Computed values

Cu3AlIn2Se6 in No. 5
functional: rVV10
bulk modulus: 30 GPa

La8P4Se2S in No. 12
functional: r2SCAN meta-GGA
bulk modulus: 68 GPa

Ba2Ti3Se8 in No. 12
functional: MACE-MPA-0 (machine-learned potential)
bulk modulus: 35 GPa

Ta3TiMn8Al4 in No. 221
functional: SevenNet-0 (machine-learned potential)
bulk modulus: 205 GPa

Na2TeI6 in No. 148
functional: HSE06+D3
bulk modulus: 8 GPa

HfNi6Si6 in No. 191
functional: GGA-PBEsol
bulk modulus: 199 GPa

Cd5ZnS4TeSe in No. 6
functional: PET-OMat-S (machine-learned potential)
bulk modulus: 49 GPa

NaO in No. 187
functional: GGA-PBEsol
bulk modulus: 47 GPa

davemaoite (CaSiO3) in No. 221
functional: GGA-PBEsol
bulk modulus: 231 GPa
measured: bulk modulus = 236 GPa (cubic perovskite, 300 K, isothermal, compression)

Ge5Si in No. 157
functional: GFN1-xTB (tight binding)
bulk modulus: 70 GPa

Ca4Ir4RuAu3 in P2/m
functional: r2SCAN meta-GGA
bulk modulus: 137 GPa

Ba2IrGaN in No. 123
functional: GGA-PBEsol
bulk modulus: 66 GPa

Co4P4TeSe3 in No. 7
functional: GGA-PBEsol
bulk modulus: 148 GPa

NiAuSn8Sb10 in No. 65
functional: GGA-PBEsol
bulk modulus: 62 GPa

BaSrTaNbO6 in No. 216
functional: SevenNet-l3i5 (machine-learned potential)
bulk modulus: 170 GPa

Ti2RhPtCuAgAl2 in No. 82
functional: PET-OMat-S (machine-learned potential)
bulk modulus: 153 GPa

InGaBi2 in No. 122
functional: GGA-PBEsol
bulk modulus: 39 GPa

Sc4IrNi2 in No. 166
functional: GGA-PBEsol
bulk modulus: 103 GPa

Nb3As2P in No. 44
functional: MACE-MPA-0 (machine-learned potential)
bulk modulus: 194 GPa

Co7Cu3 in Amm2
functional: EAM (force field)
bulk modulus: 160 GPa

Sc2Te3 in No. 12
functional: GGA-PBEsol
bulk modulus: 40 GPa

Sr6NiPt in No. 149
functional: GGA-PBEsol
bulk modulus: 21 GPa

ZnAl2SiAs4 in No. 121
functional: HSE06 hybrid DFT
bulk modulus: 76 GPa

ZnCd3Hg2S6 in No. 1
functional: GGA-PBEsol
bulk modulus: 63 GPa

Mn2PAs in No. 31
functional: GGA-PBEsol
bulk modulus: 176 GPa

La2PtSe in No. 194
functional: PET-OMAD-S (machine-learned potential)
bulk modulus: 71 GPa

MgZnSe2 in Pm
functional: PET-OMat-S+D3(BJ) (machine-learned potential)
bulk modulus: 55 GPa

Sr2NH in No. 227
functional: PET-OMAD-S (machine-learned potential)
bulk modulus: 46 GPa

Y4Ag4Se3STe4 in No. 6
functional: GGA-PBEsol
bulk modulus: 61 GPa

Ta2Mn7FeCd2 in No. 6
functional: MACE-MPA-0 (machine-learned potential)
bulk modulus: 173 GPa

Hf2TiSnZn2N2 in No. 38
functional: PET-OMAD-S (machine-learned potential)
bulk modulus: 110 GPa

CrRu5Al4 in P4/mmm
functional: SevenNet-l3i5 (machine-learned potential)
bulk modulus: 211 GPa